Q: What does MACE-MPA-0 (machine-learned potential) give for MoP (space group Fm-3m)?
A: The energy per atom referenced to the WC-type structure is 685.8 meV per atom.

Task: estimate the PET-OMAD-S (machine-learned potential) result for niobium nitride (space group Fm-3m, #225).
Answer: energy per atom referenced to the WC-type structure 167.6 meV per atom